First-principles data

compound & space group & theory & result \\
\hline
strontium calcium hafnium oxide Sr$_3$Ca$_3$HfO$_8$ & C2/m, No. 12 & r²SCAN & volume 16.0 Å³ per atom \\
Cs2ZnSi & Cmcm & HSEsol+SOC & calculated smallest direct gap 0.920 eV; hole mass (harmonic mean over directions) 0.656 m_e \\